Calculated properties

Crystal  System  Theory  Remark  Electron affinity [eV]
Sn$_{3}$PbS$_{2}$Se$_{2}$  nanosheet, biaxially strained in plane by -1.5%  PBE  doubtful  3.23
Sn$_{3}$S$_{2}$Se$_{4}$  nanosheet  HSE06  doubtful  5.19
Sn$_{4}$S$_{3}$Se  nanosheet  rev-vdW-DF2  -  3.52
ZrNCl  nanosheet, uniaxially strained in-plane by -1.5%, normal to a shortest lattice vector  r²SCAN  -  4.72
Bi$_{2}$S$_{3}$  nanosheet, keeping the Bi$_{2}$Se$_{3}$ lattice  r2SCAN+D3(BJ)  -  5.59
PdTe$_{2}$  nanosheet, biaxially strained in plane by +1%  HSE06@PBE  -  3.87
PtPdSe$_{2}$S$_{2}$  nanosheet  AM05  -  4.31
SnSb$_{2}$Te$_{4}$  nanosheet  HSE06@PBE  -  4.17
MoSeTe  nanosheet  LAK  doubtful  4.42
GaAlTe$_{2}$  nanosheet, biaxially strained in plane by +0.8%  PBEsol  doubtful  3.73
BiSbSe$_{3}$  nanosheet, uniaxial strain of +2% parallel to the shortest primitive vector  r2SCAN+D3(BJ)  doubtful  5.13
ZrTiS$_{2}$Se$_{2}$  nanosheet, uniaxial strain of +0.5% parallel to the shortest primitive vector  PBE  -  5.44
SrBi$_{2}$O$_{4}$  nanosheet, biaxially strained in plane by +1.5%  PBE  -  1.93
In$_{3}$GaTe$_{4}$  nanosheet, biaxially strained in plane by +4.5%  TPSS  -  4.58
Ge2SSe3  sheet, on the lattice of Sn2SSe3  HSEsol  -  5.99
NaSbSeTe  nanosheet, uniaxial strain of +1.2% parallel to the shortest primitive vector  r2SCAN+D3(BJ)  -  4.41
Mo$_{2}$SSe$_{3}$  nanosheet, uniaxial strain of -1.5% parallel to the shortest primitive vector  LAK  doubtful  3.61
WMoS$_{4}$  nanosheet  HSE06@PBE  -  3.61
PbO  sheet  HSE06@PBE  -  1.89
WSeS  nanosheet  HSE06  doubtful  3.50
SnBr$_{2}$  nanosheet  PBEsol  -  4.30
WTe2  sheet, +1.6% uniaxial strain in its plane, at right angles to a shortest lattice vector  r²SCAN  -  3.58
InBiPBr  nanosheet, biaxially strained in plane by +4%  PBE  doubtful  5.34
MoS2  sheet, +0.8% uniaxial strain in its plane, at right angles to a shortest lattice vector  HSE06  -  4.25
HfSeTe  nanosheet, biaxially strained in plane by +6%  PW91  doubtful  4.67
ZrPtSe$_{4}$  nanosheet  PBE  -  4.96
BiSbS$_{3}$  nanosheet, biaxially strained in plane by +0.8%  PBE  doubtful  5.28
NbReS$_{4}$  nanosheet  HSE06@PBE  -  4.12
GeSe  nanosheet  PBEsol  -  3.45
SnS$_{2}$  nanosheet  HSE06@PBE  -  4.88
NbSeSBr2  two-dimensional crystal  PBE  -  3.74
BiSb$_{3}$Te$_{6}$  nanosheet, biaxially strained in plane by +0.5%  LAK  -  4.05